According to r2SCAN+SOC, Ba4TiAs4 [P42/nmc, No. 137] has a valence-band spin-splitting energy of 0.00 meV, a valence-band spin-splitting constant of 0.00 eV Å, a CB spin splitting of 0.00 meV and a conduction band spin splitting parameter α_c of 0.00 eV Å.